According to DFT (LDA), ordered GaP0.75As0.25 in No. 160 has a volume of 20.2 Å³/atom.
According to MACE-MPA-0 (machine-learned potential), RuNi2Si4 in R-3m has a volume of 13.6 Å³/atom.